DFT results

- calcium manganese aluminum selenide Ca2MnAlSe5 in Cmc2_1, No. 36, calculated at 300 K: r2SCAN (remark: metallic, and in good metals electrons carry most of the heat; the lattice part leaves out scattering by electrons, so may be too high) lattice thermal conductivity along the a axis within a single 100 nm grain 1.7 W/m·K, b-axis κ<sub>ph</sub> within one 100 nm crystallite 0.55 W/m·K, lattice thermal conductivity along the c axis within a single 100 nm grain 0.63 W/m·K